{"compound": "Q³ α-cristobalite SiO2(101) surface (4.9 SiOH nm⁻²)", "system": "band of the O-H stretch of hydrogen-bonded OH bonded to Si (the 2nd highest in wavenumber of 3 such; one mode per cell) at the reacting site after the step O-H* + Si(nPr)(OMe)3 → O-Si(nPr)(OMe)2* + MeOH, 1.6 nm² cell", "method": "r²SCAN+rVV10", "remark": "such values missed their lab check in r2SCAN+rVV10; the product may have lower forms", "harmonic frequency ω [1/cm]": 3547, "harmonic frequency with H replaced by D [1/cm]": 2587}
{"compound": "β-Si3N4(0001) with surface densities of 6.0 nm⁻² for NH2 and 6.0 nm⁻² for NH", "system": "band of the Hf-N stretch of N bonded to two C and Hf (mixed with the torsion of CH3 bonded to N; one mode per cell) at the reacting site after the step N-H* + HfCp(NMe2)3 → N-Hf(C5H5)(NMe2)2* + HNMe2, 1.5 nm² cell", "method": "r²SCAN+rVV10", "remark": "such values missed their lab check in r2SCAN+rVV10; the product may have lower forms; less sure, as it couples to atoms that were held", "harmonic frequency ω [1/cm]": 312, "harmonic frequency with H replaced by D [1/cm]": 273}
{"compound": "gaseous TiClBr2⁺", "system": "singlet, cation of: dibromochlorotitanium", "method": "ωB97X-D3(BJ)", "ω_1 (harmonic, 6 modes in ascending order) [1/cm]": 83, "ω_2 (harmonic, 6 modes in ascending order) [1/cm]": 101, "ω_3 (harmonic, 6 modes in ascending order) [1/cm]": 112, "ω_4 (harmonic, 6 modes in ascending order) [1/cm]": 364, "ω_5 (harmonic, 6 modes in ascending order) [1/cm]": 475, "ω_6 (harmonic, 6 modes in ascending order) [1/cm]": 567}
{"compound": "monoclinic hafnium oxide", "space_group": "P21/c", "system": "nearest-neighbor Si(Hf)–N(i) pair, charge +3, C1 symmetry, local vibrational mode: the 2nd highest of 4", "method": "PBEsol at r²SCAN's lattice", "remark": "its lab check passed, but had no case like this", "harmonic frequency ω [1/cm]": 868}